First-principles data

zinc-blende AlAs was studied in PBE+D3(BJ), where its calculated band-gap energy equals 1.44 eV. Experimentally, AlAs (F-43m) has a band gap of 2.17 eV (indirect, approximate). A neutral zirconium vacancy defect (Vac_Zr) in ZrAs (Fm-3m, no. 225) (32-atom supercell) was studied in DFT-LDA, where its mean outward relaxation of the nearest neighbours around the defect equals -0.108 Å and its maximum change in position of a host atom equals 0.108 Å.